DFT results

At the DFT-PBEsol level, Cd substituting for Al (site 1 of 7) in InAl7N8 (P3m1) (14.3% Cd) shows a calculated maximum gap around the Fermi energy of 1.114 eV and a calculated ε(lowest unoccupied) − ε(highest occupied) of 0.000 eV. At the vdW-DF level, N substituting for O (NO) (site 3 of 4) in ScInSi2O7 (C2) (14.3% N doping) shows a calculated maximum gap around the Fermi energy of 1.964 eV and a calculated ε(lowest unoccupied) − ε(highest occupied) of 0.768 eV.